Simulation summary

With HSE06, we obtain for K2RbI3 (P-3m1) a theoretical band-gap energy of 4.9 eV.
With r²SCAN, we obtain for GeSnSTe (C2/m) (remark: without LO-TO splitting) a highest-frequency Γ mode without LO–TO splitting of 209 cm⁻¹.
Calculations on SnSi4O9 (C2) with PBEsol (remark: without LO-TO splitting) yield a highest-frequency Γ mode without LO–TO splitting of 1067 cm⁻¹.
With WC, we obtain for GaAuSSe (I2_12_12_1) a formation energy of -0.3 eV/atom.
With PBEsol, we obtain for Ca3SbBr3 (Pm-3m) a bulk modulus B of 33 GPa.
With r²SCAN, we obtain for Zn4CaSe4Te (Imm2) an εs of 10.
Calculations on lithium niobate-type magnesium titanate (-0.5% uniaxial strain along [0001]) with rigid-ion Morse (force field) yield a total energy per atom referenced to zero strain of 0.209 meV per atom and a σ_uniaxial (tensile > 0) of -1.354 GPa.
With PBEsol, we obtain for copper germanium telluride (Cu2GeTe3) (Imm2) a DOS near EF (about ±0.2 eV) of 0.178 states/eV per atom.
With N12, we obtain for CdAuCuSiTe4 (I-4) (remark: doubtful: the gap is so narrow that the bands may be crossed or inverted) a theoretical band-gap energy of 0.1 eV.
Calculations on Al2PdRu (Fm-3m) with r²SCAN yield a crystallographic density Dx of 8.019 g/cm^3, a mean nearest-neighbour (NN) spacing of 2.600 Å, a unit-cell edge length a of 6.005 Å and a Ru-site bond length averaged over the 8 nearest neighbours of 2.600 Å.
Calculations on ordered Sn0.25Si0.75 (Pmma) with PBEsol yield a mean atomic volume of 23 A^3/atom.
With SCAN, we obtain for Mn2PtSn (F-43m) (remark: not the ground state) a mean atomic volume of 16 A^3/atom.
With r²SCAN, we obtain for ordered AgZnAl0.5In0.5Se3 (P1) a crystallographic density Dx of 5.311 g/cm^3, a mean nearest-neighbour (NN) spacing of 2.458 Å, a unit-cell edge length a of 7.166 Å, a lattice parameter b of 7.169 Å, a c-axis lattice parameter of 7.222 Å and an average distance between In and its 4 nearest neighbours of 2.603 Å.
Calculations on HgCa (Cmcm) (on the lattice of CaZn) with HSE06 yield a DOS near EF (about ±0.2 eV) of 0.547 states/eV per atom and a Fermi velocity averaged over the Fermi surface of 5.759 10⁵ m/s.
Calculations on ordered Ba0.5Ca0.5HOAt (Cm) with HSE03 yield an electron effective mass m* of 0.28 m_e.
With PBEsol+SOC, we obtain for Al4Pt3Co (R3) (remark: doubtful: it includes the strain energy of another functional's geometry) a mixing enthalpy with respect to P213 PtAl and P213 CoAl of 21.39 meV per atom.